{"formula": "non-crystalline Ga₂O₃", "case": "Ga atom (bonded to 5 O at 1.90 to 2.19 Å), quenched structure 7, no defects", "xc": "LAK on r2SCAN geometries", "remark": "such values missed their lab check; a learned potential made the glass", "C_Q (e²qQ/h) of ⁷¹Ga [MHz]": 5.1}
{"formula": "amorphous ternary oxide containing indium and gallium in a mole ratio of 1 to 5", "case": "Ga atom (bonded to 5 O at 1.88 to 1.95 Å), quenched structure 8, no defects", "xc": "r2SCAN with semicore states", "remark": "such values missed their lab check; a learned potential made the glass", "C_Q (e²qQ/h) of ⁷¹Ga [MHz]": 19.9}
{"formula": "amorphous ternary oxide containing gallium and zinc in a mole ratio of 2 to 1", "case": "Ga atom (bonded to 5 O at 1.87 to 1.98 Å), quenched structure 7, no defects", "xc": "r2SCAN with semicore states", "remark": "such values missed their lab check; a learned potential made the glass", "C_Q (e²qQ/h) of ⁷¹Ga [MHz]": -8.2}
{"formula": "amorphous ternary oxide containing gallium and zinc in a mole ratio of 5 to 1", "case": "Ga atom (bonded to 4 O; 2.64 Å from the defect) at an O vacancy (charge +2; the missing O was bonded to 3 Ga and 1 Zn; nearest metals Zn at 2.3 Å, Ga at 2.4 Å, Ga at 2.5 Å, Ga at 2.6 Å and Ga at 3.2 Å)", "xc": "LAK on r2SCAN geometries", "remark": "such values missed their lab check; a learned potential made the glass; includes a lasting rearrangement of the glass", "C_Q (e²qQ/h) of ⁷¹Ga [MHz]": 26.2}
{"formula": "amorphous phase of In-Ga-Zn-O with 1:4:1 cation stoichiometry", "case": "Ga atom (bonded to 4 O at 1.83 to 1.94 Å), quenched structure 8, no defects", "xc": "r2SCAN with semicore states", "remark": "such values missed their lab check; a learned potential made the glass", "C_Q (e²qQ/h) of ⁷¹Ga [MHz]": 14.3}